PBEsol predicts that tetragonal Mn₃Al in I4/mmm has a mean density of states in a window of roughly ±0.2 eV centred on EF of 0.967 states/eV per atom, a Fermi-surface average of vF of 2.590 10⁵ m/s, a spin polarization ratio near the Fermi energy of -47.51 % and a maximum site-projected spin moment of 2.389 Bohr magnetons.
r2SCAN gives hexagonal MoReS₂Se₂ in P-6m2 a mean density of states in a window of roughly ±0.2 eV centred on EF of 0.382 states/eV per atom.
PBE predicts that tetragonal V₂Se₅ in I4/mmm (P = 4 GPa) has a mean density of states in a window of roughly ±0.2 eV centred on EF of 0.678 states/eV per atom.
PBE predicts that tetragonal ordered Pt₃Ge₀.₅Si₀.₅ in P4/mmm (P = 1.5 GPa) has a mean density of states in a window of roughly ±0.2 eV centred on EF of 0.365 states/eV per atom.
PW91 predicts that tetragonal ZnGeTe₂ in P4/mmm (with the lattice vectors of ZnCdTe₂) has a mean density of states in a window of roughly ±0.2 eV centred on EF of 0.259 states/eV per atom and a Fermi-surface average of vF of 5.439 10⁵ m/s.
MS2 predicts that cubic RhAl₂ in Fm-3m (with the lattice vectors of PtAl₂) has a mean density of states in a window of roughly ±0.2 eV centred on EF of 0.489 states/eV per atom and a Fermi-surface average of vF of 7.997 10⁵ m/s.
LDA gives cubic VNiSi in F-43m ((111) plane strained biaxially by +1.5%) a mean density of states in a window of roughly ±0.2 eV centred on EF of 1.352 states/eV per atom, a Fermi-surface average of vF of 1.331 10⁵ m/s, a spin polarization ratio near the Fermi energy of 81.69 % and a maximum site-projected spin moment of 0.874 Bohr magnetons.
r2SCAN predicts that rhombohedral Nb₅CN₄ in R-3m (P = 3 GPa) has a mean density of states in a window of roughly ±0.2 eV centred on EF of 0.396 states/eV per atom.
PBE predicts that orthorhombic Ni₃AgMg₄ in Cmmm has a mean density of states in a window of roughly ±0.2 eV centred on EF of 0.556 states/eV per atom.
PBE gives trigonal Mo₂Ta₂CN₃ in P3m1 a mean density of states in a window of roughly ±0.2 eV centred on EF of 0.312 states/eV per atom.
r2SCAN predicts that δ-NbNi₃ has a mean density of states in a window of roughly ±0.2 eV centred on EF of 0.622 states/eV per atom.
PBE gives tetragonal PdCoSi₄ in P4/mmm a mean density of states in a window of roughly ±0.2 eV centred on EF of 0.234 states/eV per atom.